formula  system  theory  remark  molecular adsorption energy (negative if bound) [eV]
β-Si3N4(0001) with 6.0 OH and 6.0 NH per nm²  MoCl5 adsorbed on a full inhibitor layer of (dimethylamino)trimethylsilane (bound by SiMe3(NMe2) + H* → SiC3H9* + C2H7N; 2.0 per nm²), 1.50 nm² cell  r²SCAN+rVV10  not checked against measurements; the slab has a lower form  -0.45
amorphous SiO2 with 4.1 OH per nm²  MoCl5 adsorbed on a full inhibitor layer of butanoic acid (bound by nPrCOOH + OH* → C4H7O2* + H2O; 3.4 per nm²), less one molecule per cell,, 1.45 nm² cell  rev-vdW-DF2//r²SCAN+rVV10  not checked against measurements; one patch of a glass that a learned potential made; the slab has a lower form  -1.03
a-Al₂O₃ (7.2 OH/nm²)  tricarbonyl(trimethylenemethane)ruthenium adsorbed on a full inhibitor layer of ethanol (bound by EtOH + OH* → C2H5O* + H2O; 5.4 per nm²), 1.11 nm² cell  optB88-vdW//r²SCAN+rVV10  not checked against measurements; one patch of a glass that a learned potential made; the slab has a lower form  -0.75
clean W(110)  tetraisopropoxohafnium adsorbed on a full inhibitor layer of acetic acid (bound by AcOH → C2H3O2* + ½ H2; 7.4 per nm²), less one molecule per cell,, 1.48 nm² cell  rev-vdW-DF2//r²SCAN+rVV10  not checked against measurements  -0.64
bare Ru(0001)  RuO4 adsorbed on a full inhibitor layer of hexafluoroacetylacetone (enol) (bound by Hhfac → C5HO2F6* + ½ H2; 2.5 per nm²), less one molecule per cell,, 1.57 nm² cell  r²SCAN+rVV10  not checked against measurements  -4.66
clean TiN (100) facet  H2O adsorbed on a full inhibitor layer of pyridine (bound by pyridine → C5H4N* + ½ H2; 4.5 per nm²), 1.78 nm² cell  RPBE//r²SCAN+rVV10  r2SCAN+rVV10 missed its lab check on layers' densities and losses  -0.06
bare Cu(111)  tricarbonyl(trimethylenemethane)ruthenium adsorbed on a full inhibitor layer of methanesulfonic acid (bound by MeSO3H → CH3SO3* + ½ H2; 5.4 per nm²), 1.48 nm² cell  r²SCAN+rVV10  not checked against measurements; the reference layer relaxed to a lower form  -0.50